At the r²SCAN+D3(BJ) level, the lithium sodium tantalum sulfide Li$_2$NaTaS$_4$ (No. 111) shows a lowest optical phonon at the zone centre (negative if imaginary) of 59.18 cm⁻¹, a mean electronic relative permittivity of 2.705, a long-wavelength refractive index (mean over directions) of 1.645 and a birefringence (extraordinary less ordinary index) of -0.094. At the PBE0 level, the calcium magnesium copper arsenide Ca$_3$Mg$_2$Cu$_2$As$_4$ (No. 164) shows a volume of 21.4 Å³ per atom.